First-principles data

| Crystal | Symmetry | System | Functional | Remark | Electron affinity χ [eV] |
|---|---|---|---|---|---|
| As3Mg2Sn2(11-20) surface | R3m, rhombohedral | 8.1 Å slab | PBEsol | - | 4.06 |
| BeS3Zn2(11-20) surface | P3m1, trigonal | 7.3 Å slab | LDA | - | 3.57 |
| ordered Cd0.5Zn0.5S(11-20) surface | P3m1, trigonal | 5.9 Å slab | HSE06@PBE | - | 3.57 |
| ScTeCl | - | Si substituting for Sc in a sheet, under +1% of biaxial strain in its plane, 14.3% Si | PBE | doubtful | 4.23 |